At the r²SCAN level, NaSb₂F₇·H₂O [P2₁/c] shows an electron DOS mass m_de of 2.4 m_0, an effective density of states at the conduction band edge at 300 K of 9.6e+19 cm⁻³, an energy separation to the next conduction band of 0.00 eV, an effective mass (holes) of 3.5 m_0, a valence-band density-of-states effective mass of 4.0 m_0 and a VB effective density of states at 300 K of 2e+20 cm⁻³.
According to r2SCAN+rVV10, Ba₂OIF [Cmme] has an electron DOS mass m_de of 0.70 m_0, an effective density of states at the conduction band edge at 300 K of 1.5e+19 cm⁻³, an energy separation to the next conduction band of 0.23 eV, an effective mass (holes) of 3.7 m_0, a valence-band density-of-states effective mass of 5.3 m_0 and a VB effective density of states at 300 K of 3.1e+20 cm⁻³.